First-principles data

ωB97M-V/SMD//B3LYP-D4 with no outer waters gives [Pd(C6H4N3)(H2O)3]⁺(aq) (square planar, singlet, ligand bound by 1 ring N; ligand, in any protonation state: benzotriazole) a WBI(Pd–N_ring) of 0.51, a smallest WBI between Pd and a coordinated water molecule of 0.24 and a highest WBI among the Pd–H2O bonds of 0.32.